Calculations on PtSSe on SnS2 with the S plane at the interface (S-Pt-Se upward), AbC BcA stacking (stacking sequence read from the bottom up, capital letters denote anions, lattice-matched by strain) with optB86b-vdW (remark: not checked against measurements; sensitive to the choice of valence shells) yield an interlayer sliding energy measured from the AbC AbC registry of 10.93 meV per unit cell and a vertical distance between the nearest atomic planes of adjacent layers of 2.874 Å. Calculations on the bilayer with SnS2 below and HfSSe above, AbC CaB stacking, HfSSe layered S-Hf-Se from the bottom (stacking sequence read from the bottom up, capital letters denote anions, lattice-matched by strain) with DFT-LDA (remark: not checked against measurements) yield an interlayer sliding energy measured from the AbC AbC registry of 71.71 meV per unit cell, a vertical distance between the nearest atomic planes of adjacent layers of 3.482 Å and an electrostatic potential offset between vacuum plateaus (top minus bottom) of -164.5 mV.